We ran rev-vdW-DF2 on ordered Ge0.25Si0.75O2 (C2) (+2% biaxial strain parallel to (001)) and found that its electron effective mass m* is 0.58 m_0.

When Zn7S4Se3 (R3m) (+1.6% biaxial strain parallel to (0001)) is calculated with mBJ, the electron effective mass m* is 0.24 m_0.

When Ta2O5 (Cmmm) (-0.5% biaxial strain parallel to (100)) is calculated with DFT (PBE) (remark: doubtful), the electron effective mass m* is 0.41 m_0.

We ran mBJ on Sn2BiNbO6 (Amm2) (remark: doubtful) and found that its electron effective mass m* is 0.80 m_0.